{"compound": "InGaZnO₄ in the amorphous state", "system": "H atom (neighbours Ga at 1.64 Å (which has 4 O), In at 2.07 Å (5 O); nearest O at 2.49 and 2.49 Å) at an O vacancy holding one H (charge 0; as H on metal; the missing O was bonded to 2 In, 1 Ga and 1 Zn; nearest metals Ga at 2.1 Å, In at 2.2 Å, Zn at 2.3 Å, In at 2.3 Å and Zn at 3.3 Å)", "method": "r²SCAN", "remark": "not checked against measurements; a learned potential made the glass; the structure isn't a minimum in HSE06; it may ionize in a larger cell; this form is never the stable one in HSE06", "¹H isotropic hyperfine coupling constant [MHz]": 36.4, "principal value of A(¹H) with the smallest magnitude [MHz]": 30.5, "principal value of A(¹H) with the second-largest magnitude [MHz]": 31.4, "principal ¹H hyperfine coupling constant of greatest magnitude [MHz]": 47.3}
{"compound": "amorphous oxide of Ga and Zn in the atomic ratio 5:1", "system": "H atom (neighbours Ga at 1.68 Å (which has 2 O), Ga at 1.74 Å (4 O); nearest O at 2.52 and 2.67 Å) at an O vacancy holding one H (charge 0; as H on metal; the missing O was bonded to 3 Ga; nearest metals Ga at 1.6 Å, Ga at 1.8 Å, Ga at 2.3 Å, Ga at 3.4 Å and Ga at 3.5 Å)", "method": "HSE06 on r2SCAN geometries", "remark": "not checked against measurements; a learned potential made the glass; this form is never the stable one in HSE06", "¹H isotropic hyperfine coupling constant [MHz]": 138, "principal value of A(¹H) with the smallest magnitude [MHz]": 132, "principal value of A(¹H) with the second-largest magnitude [MHz]": 136, "principal ¹H hyperfine coupling constant of greatest magnitude [MHz]": 146}
{"compound": "amorphous oxide of In and Zn in the atomic ratio 1:2", "system": "H atom (neighbours Zn at 1.66 Å (which has 4 O), Zn at 1.78 Å (3 O); nearest O at 2.28 and 2.42 Å) at interstitial H (charge 0; as H on metal; nearest metals Zn at 1.7 Å, Zn at 1.8 Å, In at 2.8 Å, Zn at 2.9 Å and Zn at 3.3 Å)", "method": "LAK on r2SCAN geometries", "remark": "a learned potential made the glass; the structure isn't a minimum in HSE06; this form is never the stable one in HSE06", "¹H isotropic hyperfine coupling constant [MHz]": 505, "principal value of A(¹H) with the smallest magnitude [MHz]": 504, "principal value of A(¹H) with the second-largest magnitude [MHz]": 505, "principal ¹H hyperfine coupling constant of greatest magnitude [MHz]": 507}
{"compound": "amorphous oxide of In and Ga in the atomic ratio 1:1", "system": "H atom (neighbours In at 2.21 Å (which has 5 O); nearest O at 2.60 and 2.63 Å; H at 0.843 Å) at an O vacancy holding two H (charge +1; as H2; the missing O was bonded to 3 Ga; nearest metals Ga at 1.8 Å, Ga at 2.2 Å, Ga at 2.3 Å, Ga at 3.3 Å and In at 3.4 Å)", "method": "r²SCAN", "remark": "not checked against measurements; a learned potential made the glass; it may ionize in a larger cell; this form is never the stable one in HSE06", "¹H isotropic hyperfine coupling constant [MHz]": 174, "principal value of A(¹H) with the smallest magnitude [MHz]": 166, "principal value of A(¹H) with the second-largest magnitude [MHz]": 167, "principal ¹H hyperfine coupling constant of greatest magnitude [MHz]": 189}
{"compound": "amorphous oxide of Ga and Zn in the atomic ratio 2:1", "system": "H atom (neighbours Ga at 1.62 Å (which has 3 O), Ga at 1.75 Å (4 O); nearest O at 2.53 and 2.58 Å) at an O vacancy holding one H (charge 0; as H on metal; the missing O was bonded to 2 Ga and 1 Zn; nearest metals Ga at 1.6 Å, Ga at 1.8 Å, Zn at 2.1 Å, Ga at 3.2 Å and Ga at 3.3 Å)", "method": "LAK on r2SCAN geometries", "remark": "not checked against measurements; a learned potential made the glass; this form is never the stable one in HSE06", "¹H isotropic hyperfine coupling constant [MHz]": 1.1, "principal value of A(¹H) with the smallest magnitude [MHz]": 0.2, "principal value of A(¹H) with the second-largest magnitude [MHz]": 0.6, "principal ¹H hyperfine coupling constant of greatest magnitude [MHz]": 2.6}
{"compound": "amorphous In-Ga-Zn oxide (In:Ga:Zn = 1:3:6)", "system": "H atom (neighbours Ga at 1.78 Å (which has 5 O); nearest O at 2.40 and 2.46 Å) with the most spin in its sphere at interstitial H (charge 0; as H on metal; nearest metals Ga at 1.8 Å, Ga at 2.5 Å, Zn at 2.7 Å, Zn at 3.1 Å and Zn at 3.3 Å)", "method": "LAK on r2SCAN geometries", "remark": "a learned potential made the glass; this form is never the stable one in HSE06", "¹H isotropic hyperfine coupling constant [MHz]": 870, "principal value of A(¹H) with the smallest magnitude [MHz]": 866, "principal value of A(¹H) with the second-largest magnitude [MHz]": 868, "principal ¹H hyperfine coupling constant of greatest magnitude [MHz]": 874}
{"compound": "amorphous In-Ga-Zn oxide (In:Ga:Zn = 2:1:1)", "system": "H atom (neighbours Zn at 1.68 Å (which has 3 O), Ga at 1.70 Å (4 O); nearest O at 2.44 and 2.52 Å; H at 1.94 Å) at an O vacancy holding two H (charge +1; as two H on metals; the missing O was bonded to 1 In, 1 Ga and 1 Zn; nearest metals Zn at 1.7 Å, Ga at 2.0 Å, In at 2.3 Å, Ga at 2.8 Å and Zn at 3.6 Å)", "method": "r²SCAN", "remark": "a learned potential made the glass; the structure isn't a minimum in HSE06; this form is never the stable one in HSE06", "¹H isotropic hyperfine coupling constant [MHz]": 385, "principal value of A(¹H) with the smallest magnitude [MHz]": 381, "principal value of A(¹H) with the second-largest magnitude [MHz]": 383, "principal ¹H hyperfine coupling constant of greatest magnitude [MHz]": 393}
{"compound": "amorphous oxide of In and Zn in the atomic ratio 1:3", "system": "H atom (neighbours In at 1.83 Å (which has 4 O), Zn at 1.86 Å (3 O); nearest O at 2.56 and 2.76 Å) at an O vacancy holding two H (charge +1; as two H on metals; the missing O was bonded to 1 In and 3 Zn; nearest metals In at 1.9 Å, Zn at 2.1 Å, Zn at 2.2 Å, Zn at 2.4 Å and In at 3.3 Å)", "method": "HSE06 on r2SCAN geometries", "remark": "a learned potential made the glass; the structure isn't a minimum in HSE06; this form is never the stable one in HSE06", "¹H isotropic hyperfine coupling constant [MHz]": 11.6, "principal value of A(¹H) with the smallest magnitude [MHz]": 9.5, "principal value of A(¹H) with the second-largest magnitude [MHz]": 9.8, "principal ¹H hyperfine coupling constant of greatest magnitude [MHz]": 15.3}
{"compound": "amorphous In-Ga-Zn-O (In:Ga:Zn = 2:1:3)", "system": "H atom (neighbours Zn at 1.69 Å (which has 3 O), In at 2.10 Å (4 O); nearest O at 2.75 and 2.83 Å) at an O vacancy holding one H (charge 0; as H on metal; the missing O was bonded to 2 In, 1 Ga and 1 Zn; nearest metals Zn at 2.1 Å, In at 2.2 Å, In at 2.2 Å, Ga at 2.2 Å and Zn at 3.4 Å)", "method": "HSE06 on r2SCAN geometries", "remark": "not checked against measurements; a learned potential made the glass; this form is never the stable one in HSE06", "¹H isotropic hyperfine coupling constant [MHz]": 124, "principal value of A(¹H) with the smallest magnitude [MHz]": 119, "principal value of A(¹H) with the second-largest magnitude [MHz]": 120, "principal ¹H hyperfine coupling constant of greatest magnitude [MHz]": 131}
{"compound": "amorphous In-Ga-Zn oxide (In:Ga:Zn = 2:1:2)", "system": "H atom (neighbours Zn at 1.78 Å (which has 4 O), In at 2.18 Å (4 O); nearest O at 2.37 and 2.42 Å) with the most spin in its sphere at an O vacancy holding two H (charge +1; as two H on metals; the missing O was bonded to 3 In and 1 Zn; nearest metals In at 2.0 Å, Zn at 2.1 Å, In at 2.3 Å, In at 2.5 Å and Zn at 3.6 Å)", "method": "LAK on r2SCAN geometries", "remark": "a learned potential made the glass; the structure isn't a minimum in HSE06; this form is never the stable one in HSE06", "¹H isotropic hyperfine coupling constant [MHz]": 739, "principal value of A(¹H) with the smallest magnitude [MHz]": 736, "principal value of A(¹H) with the second-largest magnitude [MHz]": 740, "principal ¹H hyperfine coupling constant of greatest magnitude [MHz]": 740}
{"compound": "amorphous In-Ga-Zn-O (In:Ga:Zn = 1:3:2)", "system": "H atom (neighbours Ga at 1.58 Å (which has 4 O), Zn at 2.09 Å (4 O); nearest O at 2.66 and 2.70 Å) at an O vacancy holding one H (charge 0; as H on metal; the missing O was bonded to 1 Ga and 3 Zn; nearest metals Zn at 1.4 Å, Ga at 1.8 Å, Ga at 3.2 Å, Zn at 3.4 Å and Ga at 3.6 Å)", "method": "r²SCAN", "remark": "not checked against measurements; a learned potential made the glass; this form is never the stable one in HSE06", "¹H isotropic hyperfine coupling constant [MHz]": 1.5, "principal value of A(¹H) with the smallest magnitude [MHz]": 0.6, "principal value of A(¹H) with the second-largest magnitude [MHz]": 0.7, "principal ¹H hyperfine coupling constant of greatest magnitude [MHz]": 3.2}
{"compound": "amorphous In-Ga-Zn-O (In:Ga:Zn = 1:4:1)", "system": "H atom (neighbours Zn at 1.70 Å (which has 3 O), In at 2.04 Å (4 O); nearest O at 2.66 and 2.71 Å) at an O vacancy holding one H (charge 0; as H on metal; the missing O was bonded to 1 In, 1 Ga and 1 Zn; nearest metals Ga at 1.7 Å, In at 1.8 Å, Zn at 2.1 Å, Ga at 3.5 Å and Zn at 3.6 Å)", "method": "HSE06 on r2SCAN geometries", "remark": "not checked against measurements; a learned potential made the glass; it may ionize in a larger cell; this form is never the stable one in HSE06", "¹H isotropic hyperfine coupling constant [MHz]": 282, "principal value of A(¹H) with the smallest magnitude [MHz]": 277, "principal value of A(¹H) with the second-largest magnitude [MHz]": 279, "principal ¹H hyperfine coupling constant of greatest magnitude [MHz]": 290}
{"compound": "amorphous In-Ga-Zn-O (In:Ga:Zn = 5:1:6)", "system": "H atom (neighbours Zn at 1.60 Å (which has 3 O), Zn at 1.69 Å (4 O); nearest O at 2.27 and 2.57 Å) at an O vacancy holding one H (charge 0; as H on metal; the missing O was bonded to 2 In and 2 Zn; nearest metals In at 1.8 Å, In at 2.0 Å, In at 2.5 Å, Zn at 2.5 Å and Zn at 2.8 Å)", "method": "r²SCAN", "remark": "not checked against measurements; a learned potential made the glass; it may ionize in a larger cell; this form is never the stable one in HSE06", "¹H isotropic hyperfine coupling constant [MHz]": 72.5, "principal value of A(¹H) with the smallest magnitude [MHz]": 71.0, "principal value of A(¹H) with the second-largest magnitude [MHz]": 71.1, "principal ¹H hyperfine coupling constant of greatest magnitude [MHz]": 75.3}
{"compound": "Ga₂O₃ in the amorphous state", "system": "H atom (nearest O at 0.996 and 2.70 Å; its O has Ga at 1.91 Å (which has 5 O), Ga at 2.02 Å (6 O), Ga at 2.33 Å (5 O)) at interstitial H (charge 0; as a hydroxyl; nearest metals Ga at 2.1 Å, Ga at 2.5 Å, Ga at 2.6 Å, Ga at 3.0 Å and Ga at 3.0 Å)", "method": "HSE06 on r2SCAN geometries", "remark": "not checked against measurements; a learned potential made the glass; it may ionize in a larger cell; this form is never the stable one in HSE06", "¹H isotropic hyperfine coupling constant [MHz]": -6, "principal value of A(¹H) with the smallest magnitude [MHz]": -27.2, "principal value of A(¹H) with the second-largest magnitude [MHz]": -30.9, "principal ¹H hyperfine coupling constant of greatest magnitude [MHz]": 40.2}
{"compound": "amorphous Ga-Zn oxide (Ga:Zn = 1:5)", "system": "H atom (neighbours Zn at 1.60 Å (which has 3 O), Zn at 1.86 Å (4 O); nearest O at 2.54 and 2.59 Å) at an O vacancy holding one H (charge 0; as H on metal; the missing O was bonded to 4 Zn; nearest metals Zn at 1.9 Å, Zn at 1.9 Å, Zn at 1.9 Å, Zn at 2.7 Å and Zn at 2.9 Å)", "method": "r²SCAN", "remark": "not checked against measurements; a learned potential made the glass; it may ionize in a larger cell; this form is never the stable one in HSE06", "¹H isotropic hyperfine coupling constant [MHz]": 88, "principal value of A(¹H) with the smallest magnitude [MHz]": 83.7, "principal value of A(¹H) with the second-largest magnitude [MHz]": 84.2, "principal ¹H hyperfine coupling constant of greatest magnitude [MHz]": 96.0}
{"compound": "amorphous In-Ga-Zn oxide (In:Ga:Zn = 5:1:3)", "system": "H atom (neighbours Zn at 1.74 Å (which has 5 O); nearest O at 2.42 and 2.48 Å) with the most spin in its sphere at interstitial H (charge 0; as H on metal; nearest metals Zn at 1.7 Å, In at 2.7 Å, In at 2.9 Å, Zn at 2.9 Å and In at 3.5 Å)", "method": "LAK on r2SCAN geometries", "remark": "a learned potential made the glass; the structure isn't a minimum in HSE06; this form is never the stable one in HSE06", "¹H isotropic hyperfine coupling constant [MHz]": 991, "principal value of A(¹H) with the smallest magnitude [MHz]": 989, "principal value of A(¹H) with the second-largest magnitude [MHz]": 991, "principal ¹H hyperfine coupling constant of greatest magnitude [MHz]": 992}
{"compound": "amorphous In-Ga-Zn-O (In:Ga:Zn = 3:1:2)", "system": "H that isn't a hydroxyl's at interstitial H (charge 0; with a neutral H atom or a hole on O)", "method": "HSE06 on r2SCAN geometries", "remark": "a learned potential made the glass; such forms are almost never the stable ones; most sites ionize in HSE06", "A_iso(¹H) (avg. of 9 sites) [MHz]": 882, "lowest ¹H A_iso among 9 sites [MHz]": 442, "isotropic part of the ¹H hyperfine tensor (highest value among 9 sites) [MHz]": 1315, "¹H isotropic hyperfine coupling (A_iso) scatter (1σ, N = 9 sites) [MHz]": 274, "isotropic ¹H hyperfine coupling (mean over the 3 sites where it's bonded to 1 In and 1 Zn) [MHz]": 802, "isotropic ¹H hyperfine coupling (mean over the 3 sites where it's bonded to 2 Zn) [MHz]": 752}
{"compound": "amorphous oxide of Ga and Zn in the atomic ratio 1:1", "system": "H atom (neighbours Ga at 1.61 Å (which has 3 O), Zn at 1.86 Å (3 O); nearest O at 2.63 and 2.66 Å) at an O vacancy holding one H (charge 0; as H on metal; the missing O was bonded to 2 Ga and 2 Zn; nearest metals Ga at 1.8 Å, Ga at 1.8 Å, Zn at 2.3 Å, Zn at 2.3 Å and Zn at 3.5 Å)", "method": "r²SCAN", "remark": "not checked against measurements; a learned potential made the glass; this form is never the stable one in HSE06", "¹H isotropic hyperfine coupling constant [MHz]": 82.8, "principal value of A(¹H) with the smallest magnitude [MHz]": 78.4, "principal value of A(¹H) with the second-largest magnitude [MHz]": 79.9, "principal ¹H hyperfine coupling constant of greatest magnitude [MHz]": 90.1}